First-principles data

Task: estimate the r2SCAN ΔSCF on r2SCAN+rVV10 geometries result for a C atom (bonded to 3 H and C) of intact adsorbed HexSH on dried amorphous SiO2, with strained, exposed Si and 1.4 free OH per nm² (coverage 0.69 per nm²) (remark: its lab check passed, but had no case like this; one small patch, and a learned potential made the glass; the surface is metastable, as it has a lower form).
Answer: C 1s XPS binding energy referred to the vacuum level of the surface before adsorption and calibrated to a single measured peak 289.89 eV

Q: What does LAK ΔSCF on r2SCAN geometries give for a C atom (bonded to 6 Ti at 2.02 to 2.21 Å; 3.0 Å from the defect's centre; 1.9 Å into the electrode from the electrode's outer plane) at interstitial O (4.1 Å into the electrode from the electrode's outer plane) in a stack of Ti₃AlC–monoclinic HfO₂–Ti₃AlC junction with all three layers (001)-oriented (remark: atoms' shifts narrowly missed their lab check; one small model of the interface; the stack's own moments are left out)?
A: The XPS binding energy of C 1s with respect to the Fermi level, calibrated to a single experimental line is 282.11 eV and the C 1s CLS vs. the average BE in the defect-free electrode interior is 0.11 eV.

Q: What does RPBE ΔSCF on r2SCAN+rVV10 geometries give for a C atom (in C2H5; bonded to 2 H and C, and to 2 Mo of the surface) of reacted GaEt3 (split into C4H10Ga (on O) and C2H5 (on Mo)) on Mo(110)-(2×1) with 0.5 ML of O in threefold hollow sites (coverage = 0.89/nm2) (remark: its lab check passed, but had no case like this; other products may be lower)?
A: The Fermi-referenced C 1s XPS binding energy calibrated to a single measured peak is 283.66 eV.

Q: What does RPBE ΔSCF on r2SCAN+rVV10 geometries give for a C atom (bonded to H, 2 C and Mg; one of 5 alike) of intact adsorbed MgCp2 on Ru(0001)-(2×2) with 0.25 ML of O in hcp sites (coverage = 0.99/nm2) (remark: its lab check passed, but had no case like this; partly dissociated, with a bond stretched by over 18%)?
A: The Fermi-referenced C 1s XPS binding energy calibrated to a single measured peak is 284.18 eV.

Q: What does PBEsol ΔSCF on r2SCAN+rVV10 geometries give for a C atom (in C8H10O2Ru; bonded to 2 H, C and Ru; one of 2 alike) of reacted tricarbonyl(2,3-dimethylbutadiene)ruthenium (split into C8H10O2Ru (on W) and CO (on W)) on adsorbate-free W (110) facet (coverage = 0.88/nm2) (remark: its lab check passed, but had no case like this; other products may be lower; a charge-transfer final state, so the main line may lie higher)?
A: The Fermi-referenced C 1s XPS binding energy calibrated to a single measured peak is 283.84 eV.

Q: What does r2SCAN ΔSCF on r2SCAN+rVV10 geometries give for a C atom (in CH3O2; bonded to 2 H and 2 O) of reacted HCOOH (turned into CH3O2 (with H from the slab, on Si)) on H–Si(100)(2×1) with one Si–H bond per dimer atom (coverage = 0.85/nm2) (remark: other products may be lower)?
A: The C 1s XPS binding energy referred to the vacuum level of the surface before adsorption and calibrated to a single measured peak is 292.60 eV.

Q: What does RPBE ΔSCF on r2SCAN+rVV10 geometries give for a C atom (bonded to H, O and 2 C) of intact adsorbed AlMe2(OiPr) on bare Rh(111) (coverage 1.01 per nm²) (remark: its lab check passed, but had no case like this; partly dissociated, with a bond stretched by over 18%; at best metastable, as a reacted form is lower)?
A: The Fermi-referenced C 1s XPS binding energy calibrated to a single measured peak is 285.89 eV.

Q: What does PBEsol ΔSCF on r2SCAN+rVV10 geometries give for a C atom (bonded to 3 H and C) of intact adsorbed BuNH2 on bare TiN(100) surface (coverage = 0.86/nm2) (remark: its lab check passed, but had no case like this; the hole is probably overscreened in this small cell)?
A: The Fermi-referenced C 1s XPS binding energy calibrated to a single measured peak is 286.13 eV.

Task: estimate the RPBE ΔSCF on r2SCAN+rVV10 geometries result for a C atom (in C6H15NSi; bonded to 3 H and C; one of 4 alike) of reacted SiH3(NiPr2) (split into C6H15NSi (on Al and Ru) and 2 × H (on Ru)) on bare RuAl(110) surface (coverage = 1.00/nm2) (remark: its lab check passed, but had no case like this; other products may be lower; the hole is probably overscreened in this small cell; a charge-transfer final state, so the main line may lie higher).
Answer: Fermi-referenced C 1s XPS binding energy calibrated to a single measured peak 285.19 eV

Task: estimate the r2SCAN ΔSCF on r2SCAN+rVV10 geometries result for a C atom (bonded to 3 H and C; one of 4 alike) of intact adsorbed SiH3(NiPr2) on bare (010) surface of NiSi (space group Pnma, b < a and b < c) (coverage = 0.89/nm2) (remark: its lab check passed, but had no case like this; the thin slab distorts; the surface is metastable, as it has a lower form).
Answer: Fermi-referenced C 1s XPS binding energy calibrated to a single measured peak 284.67 eV

Q: What does r2SCAN ΔSCF on r2SCAN+rVV10 geometries give for a C atom (bonded to 3 H and C; one of 2 alike) of intact adsorbed ZnEt2 on β-Si3N4(0001) with 6.0 NH2 and 6.0 NH per nm² (coverage 0.67 per nm²) (remark: its lab check passed, but had no case like this)?
A: The C 1s XPS binding energy referred to the vacuum level of the surface before adsorption and calibrated to a single measured peak is 288.59 eV.

Q: What does r2SCAN ΔSCF on r2SCAN+rVV10 geometries give for a C atom (bonded to 3 H and C; one of 3 alike) of gaseous triethylaluminium (AlEt3) (isolated gas-phase molecule) (remark: its lab check passed, but lacked some of these elements)?
A: The C 1s CEBE (vs. vacuum, calibrated to one measured line) is 290.35 eV, the C 1s chemical shift referenced to the carbon atom bonded to 4 H in the free CH₄ molecule is -0.49 eV, the initial-state term of ΔEB(C 1s) relative to C attached to 4 H in CH₄ gas is 0.18 eV and the core-hole screening part of the C 1s CLS relative to C coordinated to 4 H in an isolated CH₄ molecule is -0.67 eV.

Q: What does HSE06 ΔSCF on r2SCAN+rVV10 geometries give for a C atom (bonded to H, O and 2 C) of gaseous isopropoxodimethylgallium (GaMe2(OiPr)) (isolated gas-phase molecule) (remark: its lab check passed, but lacked some of these elements)?
A: The C 1s CEBE (vs. vacuum, calibrated to one measured line) is 291.66 eV and the C 1s chemical shift referenced to the carbon atom bonded to 4 H in the free CH₄ molecule is 0.82 eV.

Q: What does HSE06 ΔSCF on r2SCAN+rVV10 geometries give for a C atom (bonded to 3 H and C) of intact adsorbed EtCOOH on a-HfO₂ (6.7 OH/nm²) (coverage = 0.84/nm2) (remark: its lab check passed, but had no case like this; one small patch, and a learned potential made the glass)?
A: The C 1s XPS binding energy referred to the vacuum level of the surface before adsorption and calibrated to a single measured peak is 290.23 eV.

Q: What does PBEsol ΔSCF on r2SCAN+rVV10 geometries give for a C atom (bonded to N and 2 C; C-N 1.36 Å, C-C 1.39 to 1.41 Å) of gaseous benzotriazole (isolated gas-phase molecule)?
A: The C 1s CEBE (vs. vacuum, calibrated to one measured line) is 291.87 eV and the C 1s chemical shift referenced to the carbon atom bonded to 4 H in the free CH₄ molecule is 1.03 eV.

Q: What does RPBE ΔSCF on r2SCAN+rVV10 geometries give for a C atom (bonded to 3 H and Al; one of 2 alike) of intact adsorbed AlHMe2 on adsorbate-free Cu (111) facet (coverage = 1.14/nm2) (remark: its lab check passed, but had no case like this)?
A: The Fermi-referenced C 1s XPS binding energy calibrated to a single measured peak is 282.96 eV.